Q: What does DFT (PBE) give for Al$_4$HfO$_{10}$Zr (Amm2)?
A: The directionally averaged hole effective mass (harmonic mean) is 1.127 m_0.

Task: estimate the DFT (PBEsol) result for LaLi$_4$Rb(11$\bar{2}$0) surface (P6/mmm) (7.8 Å film).
Answer: avg. NN distance r$_{NN}$ 3.189 Å, film thickness t from the outermost nuclear positions 6.167 Å and separation of the closest pair of atoms 2.898 Å

Q: What does PET-MAD-S 1.6 (machine-learned potential) give for the (0001) surface of α-quartz SiO2 (P3221) (10.9 Å film)?
A: The surface energy is 2.54 J/m^2.
Measurements on SiO2 (quartz, P3121) find a mean surface energy of 0.78 J/m² (powder).

Task: estimate the DFT (PBE) result for a S-on-Br substitution (SBr) in BrCl$_2$Rb$_3$ (P$\bar{6}$m2) (1 in 4).
Answer: total spin magnetic moment of the cell 1 μB and largest atomic spin magnetic moment 0.501 μB

Q: What does DFT (PBEsol) give for GeNi$_8$Si$_6$Ti (R3)?
A: The volume per atom is 11.6 Å^3/atom.

Q: What does PBE+D3(BJ) give for Mo$_2$NbS$_6$ (Cm)?
A: The near-Fermi-level density of states (DOS, window half-width ≈ 0.2 eV) is 0.368 states/eV per atom.

Task: estimate the DFT (LDA) result for NTi$_2$(001) surface (I4$_1$/amd) (4.4 Å film).
Answer: surface energy 2.13 J/m^2

Task: estimate the PET-MAD-S 1.6 (machine-learned potential) result for Hf$_3$MoN$_6$Ti$_2$ (P$\bar{6}$2m).
Answer: bulk elastic modulus 249 GPa

Task: estimate the DFT (PBEsol) result for CoGe$_2$Pd(001) surface (P2$_1$) (14.6 Å film).
Answer: avg. NN distance r$_{NN}$ 2.401 Å, film thickness t from the outermost nuclear positions 12.82 Å and separation of the closest pair of atoms 2.331 Å

Task: estimate the SevenNet-l3i5 (machine-learned potential) result for the neutral Nb self-interstitial (Nb$_{\mathrm{i}}$) in NbO$_5$Ta (Pm) (under +1% of biaxial strain in the (001) plane (on the ordered crystal's own axes), 28-atom cell, from the pure elements).
Answer: ΔE$_f$ 1.54 eV

Task: estimate the GFN1-xTB (tight binding) result for Si3SnGe2 (Cm).
Answer: longitudinal acoustic velocity (polycrystalline average) 5.536 km s⁻¹, isotropic aggregate V$_S$ 2.974 km s⁻¹ and Debye temperature (elastic) 342.2 K

Task: estimate the DFT (r2SCAN) result for a sheet of Mg2Sb2SeS5 (remark: doubtful).
Answer: IP 6.46 eV